DFT results

Calculations on Na4MgSi2Te6 (space group C2) with r2SCAN+rVV10 yield an elastic constant (C11) of 52.0 GPa, an elastic constant (C12) of 13.8 GPa, an elastic constant (C13) of 16.6 GPa, an elastic constant (C22) of 52.2 GPa, an elastic constant (C23) of 13.6 GPa and an elastic constant (C33) of 42.6 GPa.

With r2SCAN, we obtain for Mg2Au (space group Pnma) an elastic constant (C44) of 32.1 GPa, an elastic constant (C55) of 16.5 GPa and an elastic constant (C66) of 39.4 GPa.

With r2SCAN+rVV10, we obtain for NbMoTe4 (space group Pm) an elastic constant (C44) of 18.4 GPa, an elastic constant (C55) of 17.1 GPa, an elastic constant (C66) of 43.8 GPa, an elastic constant (C15) of -4.0 GPa, an elastic constant (C25) of 3.7 GPa and an elastic constant (C35) of 0.0 GPa.

With r2SCAN+rVV10, we obtain for La4SiAsS2 (space group P2/m) an elastic constant (C46) of 20.1 GPa.

Calculations on Sn4As3 (space group R-3m) with r2SCAN+rVV10 yield an elastic constant (C11) of 111 GPa, an elastic constant (C12) of 35.8 GPa, an elastic constant (C13) of 30.1 GPa, an elastic constant (C33) of 83.5 GPa, an elastic constant (C44) of 44.6 GPa and an elastic constant (C14) of 12.6 GPa.

Calculations on NiRuP6 (space group C2/m) with r2SCAN yield an elastic constant (C11) of 279 GPa, an elastic constant (C12) of 70.7 GPa, an elastic constant (C13) of 81.0 GPa, an elastic constant (C22) of 291 GPa, an elastic constant (C23) of 85.1 GPa and an elastic constant (C33) of 303 GPa.

Calculations on RhPdSn (space group P63/mmc) with r2SCAN yield an elastic constant (C11) of 258 GPa, an elastic constant (C12) of 199 GPa, an elastic constant (C13) of 102 GPa, an elastic constant (C33) of 270 GPa and an elastic constant (C44) of 19.6 GPa.

Calculations on Y2VRu3 (space group P6_3/mmc) with r2SCAN yield an elastic constant (C11) of 223 GPa, an elastic constant (C12) of 119 GPa, an elastic constant (C13) of 115 GPa, an elastic constant (C33) of 251 GPa and an elastic constant (C44) of 15.1 GPa.

Calculations on Ba3IrC4 (space group C2/m) with r2SCAN yield an elastic constant (C46) of 8.9 GPa.

With r2SCAN, we obtain for Hf5Ga2C3 (space group R-3m) an elastic constant (C11) of 346 GPa, an elastic constant (C12) of 78.7 GPa, an elastic constant (C13) of 79.6 GPa, an elastic constant (C33) of 289 GPa, an elastic constant (C44) of 114 GPa and an elastic constant (C14) of 0.6 GPa.

With r2SCAN+U, we obtain for LaVF5 (space group C2/c) an elastic constant (C44) of 23.6 GPa, an elastic constant (C55) of 58.2 GPa, an elastic constant (C66) of 11.2 GPa, an elastic constant (C15) of 61.8 GPa, an elastic constant (C25) of -22.9 GPa and an elastic constant (C35) of -22.6 GPa.

Calculations on Pb6B10O21 (space group P-1) with r2SCAN yield an elastic constant (C11) of 122 GPa, an elastic constant (C12) of 39.0 GPa, an elastic constant (C13) of 20.0 GPa, an elastic constant (C22) of 106 GPa, an elastic constant (C23) of 33.9 GPa and an elastic constant (C33) of 60.5 GPa.

With r2SCAN, we obtain for spinel MgRh2O4 an elastic constant (C11) of 247 GPa, an elastic constant (C12) of 159 GPa and an elastic constant (C44) of 69.0 GPa.

Calculations on SrGeS3 (space group C2/m) with r2SCAN+rVV10 yield an elastic constant (C46) of 0.7 GPa.

With r2SCAN, we obtain for Sr3Ga3Si2 (space group Cmcm) an elastic constant (C44) of 34.5 GPa, an elastic constant (C55) of 46.7 GPa and an elastic constant (C66) of 33.9 GPa.

With r2SCAN, we obtain for Sc3GeS2 (space group Immm) an elastic constant (C11) of 173 GPa, an elastic constant (C12) of 33.9 GPa, an elastic constant (C13) of 71.9 GPa, an elastic constant (C22) of 226 GPa, an elastic constant (C23) of 31.5 GPa and an elastic constant (C33) of 173 GPa.

With r2SCAN, we obtain for BaTeO3 (space group P21/m) an elastic constant (C44) of 14.1 GPa, an elastic constant (C55) of 22.9 GPa, an elastic constant (C66) of 38.3 GPa, an elastic constant (C15) of 5.5 GPa, an elastic constant (C25) of 5.1 GPa and an elastic constant (C35) of 5.4 GPa.

Calculations on Ba2Cu5F14 (space group C2/c) with r2SCAN yield an elastic constant (C44) of 24.2 GPa, an elastic constant (C55) of 16.8 GPa, an elastic constant (C66) of 8.6 GPa, an elastic constant (C15) of -5.0 GPa, an elastic constant (C25) of -4.7 GPa and an elastic constant (C35) of 3.7 GPa.

With r2SCAN, we obtain for Ti3Ga (space group Pmmn) an elastic constant (C11) of 237 GPa, an elastic constant (C12) of 60.5 GPa, an elastic constant (C13) of 71.2 GPa, an elastic constant (C22) of 241 GPa, an elastic constant (C23) of 67.3 GPa and an elastic constant (C33) of 213 GPa.

With r2SCAN+rVV10, we obtain for Na2MgSe2 (space group Ibam) an elastic constant (C44) of 11.9 GPa, an elastic constant (C55) of 10.3 GPa and an elastic constant (C66) of 11.8 GPa.

Calculations on VCoP (space group Pnma) with r2SCAN yield an elastic constant (C44) of 148 GPa, an elastic constant (C55) of 155 GPa and an elastic constant (C66) of 161 GPa.

Calculations on BaMgRu2Ge2 (space group P4mm) with r2SCAN yield an elastic constant (C11) of 153 GPa, an elastic constant (C12) of 44.3 GPa, an elastic constant (C13) of 35.3 GPa, an elastic constant (C33) of 54.6 GPa, an elastic constant (C44) of 21.3 GPa and an elastic constant (C66) of 65.1 GPa.

With r2SCAN, we obtain for NiCu (space group Cm) an elastic constant (C44) of 64.0 GPa, an elastic constant (C55) of 90.2 GPa, an elastic constant (C66) of 61.8 GPa, an elastic constant (C15) of -29.3 GPa, an elastic constant (C25) of 19.5 GPa and an elastic constant (C35) of 12.7 GPa.

Calculations on Mg5In5Sn2 (space group C2/m) with r2SCAN yield an elastic constant (C44) of 15.6 GPa, an elastic constant (C55) of 12.0 GPa, an elastic constant (C66) of 11.0 GPa, an elastic constant (C15) of -2.0 GPa, an elastic constant (C25) of 1.3 GPa and an elastic constant (C35) of 0.5 GPa.

Calculations on Ta2Ni2Pt (space group P4/mbm) with r2SCAN yield an elastic constant (C11) of 421 GPa, an elastic constant (C12) of 160 GPa, an elastic constant (C13) of 199 GPa, an elastic constant (C33) of 363 GPa, an elastic constant (C44) of 123 GPa and an elastic constant (C66) of 138 GPa.

Calculations on La3PdN (space group Pnma) with r2SCAN yield an elastic constant (C11) of 104 GPa, an elastic constant (C12) of 56.5 GPa, an elastic constant (C13) of 57.7 GPa, an elastic constant (C22) of 103 GPa, an elastic constant (C23) of 59.3 GPa and an elastic constant (C33) of 99.7 GPa.

With r2SCAN, we obtain for Cs2NiH6 (space group Fm-3m) an elastic constant (C11) of 22.1 GPa, an elastic constant (C12) of 10.5 GPa and an elastic constant (C44) of 5.9 GPa.

Calculations on C8H10N4NiO6S2 (space group P-1) with r2SCAN+rVV10 yield an elastic constant (C44) of 25.1 GPa, an elastic constant (C55) of 21.4 GPa, an elastic constant (C66) of 27.0 GPa, an elastic constant (C14) of 1.5 GPa, an elastic constant (C15) of -9.5 GPa and an elastic constant (C16) of -24.6 GPa.

With r2SCAN, we obtain for Pt5CuAg2 (space group I4/mmm) an elastic constant (C11) of 253 GPa, an elastic constant (C12) of 189 GPa, an elastic constant (C13) of 165 GPa, an elastic constant (C33) of 248 GPa, an elastic constant (C44) of 69.3 GPa and an elastic constant (C66) of 83.7 GPa.

With r2SCAN+U, we obtain for VP2O7 (space group Fdd2) an elastic constant (C11) of 145 GPa, an elastic constant (C12) of 41.9 GPa, an elastic constant (C13) of 7.9 GPa, an elastic constant (C22) of 160 GPa, an elastic constant (C23) of 21.5 GPa and an elastic constant (C33) of 59.5 GPa.

With r2SCAN+U, we obtain for Sr6NiRu2O12 (space group C2/m) an elastic constant (C44) of 65.9 GPa, an elastic constant (C55) of 65.9 GPa, an elastic constant (C66) of 80.1 GPa, an elastic constant (C15) of -0.1 GPa, an elastic constant (C25) of -0.4 GPa and an elastic constant (C35) of 0.3 GPa.

Calculations on TaNbC (space group C2/m) with r2SCAN yield an elastic constant (C44) of 178 GPa, an elastic constant (C55) of 172 GPa, an elastic constant (C66) of 84.4 GPa, an elastic constant (C15) of 11.6 GPa, an elastic constant (C25) of 13.9 GPa and an elastic constant (C35) of -21.2 GPa.